Calculated properties

When Sr₂YMnO₅ [P4̄2m] is calculated with r²SCAN+U, the formation energy is -2.95 eV per atom.

We ran r2SCAN on KTcO(AsO₄) [Pna2₁] and found that its formation energy is -1.70 eV per atom.

We ran r2SCAN on Au₆AlSi [I4̄2m] and found that its formation energy is -0.04 eV per atom.

When Hf₂W₄Co₆Si [R3̄m] is calculated with r2SCAN, the formation energy is -0.18 eV per atom.